Computed values

Task: estimate the LAK on r2SCAN geometries result for a Ga atom (bonded to 4 O; 3.03 Å from the defect) at interstitial H (charge -1; as H on metal; nearest metals Ga at 1.6 Å, In at 2.3 Å, Zn at 2.7 Å, Ga at 3.0 Å and Ga at 3.0 Å) in low-density amorphous InGaZnO4 (4.75 g/cm³) (remark: such values missed their lab check; a learned potential made the glass; usually not the lowest form at this charge; includes a lasting rearrangement of the glass).
Answer: C_Q(⁷¹Ga) -5.8 MHz